First-principles data

| Formula | Space group | Method | Result |
|---|---|---|---|
| Hf₃Os₃BeSi₂ | P-62m, no. 189 | r²SCAN | magnetic moment 0.00 μB per atom |
| CaFeO3 | Pnma | r²SCAN+U | density 4.46 g/cm³; energy above competing phases -18 meV/atom; states at Fermi level 0.12 per eV per atom |